Calculated properties

Task: estimate the HSE12s result for MgScInAl (space group Pmmm).
Answer: lowest optical phonon frequency at Γ (imaginary shown as negative) 141.6 1/cm

Task: estimate the r²SCAN result for BaMgAsBr (space group P4/nmm).
Answer: direction-averaged hole mass mh (harmonic mean) 0.987 m0

Q: What does PBEsol give for Cd5S3Se2 (space group I-4m2) (+1% uniaxial strain along [001])?
A: The lowest optical phonon frequency at Γ (imaginary shown as negative) is 35.36 1/cm.

Task: estimate the r²SCAN result for ordered In0.75Al0.25P0.25As0.75 (space group Pmm2).
Answer: cell volume per atom 26 Å^3/atom

Task: estimate the LDA result for Sr3SnO4 (space group Amm2).
Answer: theoretical bandgap energy 1.7 eV

Q: What does SG4 give for NbPd (space group P4/mmm)?
A: The cell volume per atom is 16 Å^3/atom.

Q: What does PBEsol give for Sr2CAs2ClBr (space group Cm) (remark: doubtful)?
A: The low-frequency dielectric constant is 12.

Task: estimate the r²SCAN result for WAs2 (tungsten diarsenide) (space group P6_422).
Answer: electronic density of states near the Fermi level (within about 0.2 eV) 0.448 states/eV per atom

Task: estimate the LDA result for ZnSiAs2 (zinc silicon arsenide) (space group R3m) (at 6 GPa).
Answer: electronic density of states near the Fermi level (within about 0.2 eV) 0.131 states/eV per atom

Q: What does r²SCAN give for ZrCo2Ge (space group Immm)?
A: The electronic density of states near the Fermi level (within about 0.4 eV) is 0.221 states/eV per atom, the electron spin polarization in an energy window around EF is 77.78 %, the highest zone-center phonon frequency of the computed cell is 252.6 1/cm and the maximum local spin moment is 1.192 Bohr magnetons.

Task: estimate the PBEsol result for GeSn4S5 (space group R-3m) (remark: without LO-TO splitting).
Answer: highest optical phonon frequency at Γ 233 1/cm

Task: estimate the HSE06 result for Mg2Rh3In (space group Cmmm) (-1.5% uniaxial strain along [100]).
Answer: cell volume per atom 15 Å^3/atom